First-principles data

HSE06 predicts that the (Al(Hf)–Cu(i)) defect complex in baddeleyite-type HfO2 (charge +3, spin 1/2, about C1 symmetry, nucleus: O with 1 Cu at 1.80 Å, 1 Al at 2.18 Å and 2 Hf at 2.23 to 2.36 Å, 2.61 Å from the atom with the most spin) has a site-projected net spin of p character (PAW sphere) of 0.025 electrons.